| crystal | space group | system | theory | result |
|---|---|---|---|---|
| Co3PtPd2 | - | film with its surfaces parallel to the (100) planes, approximately 11 Å thick, indexed in the unit cell of the ordered structure | HISS | total magnetic moment per atom 1.3 μ_B/atom |
| Zr3Ti3CoSe2 | P-62m | Cl-on-Se substitution, with 25% chlorine | mBEEF | electronic density of states near the Fermi level (within about 0.4 eV) 0.737 states/eV per atom |